Crystal	Symmetry	Case	Method	Ionization potential [eV]
α-Sn (110)	Fd-3m	hydrogen-terminated film, 11.6 Å thick	DFT (PBEsol)	4.4
InAs	-	(110) film, about 13 Å thick, with P for the outermost As	DFT (PBE)	5.0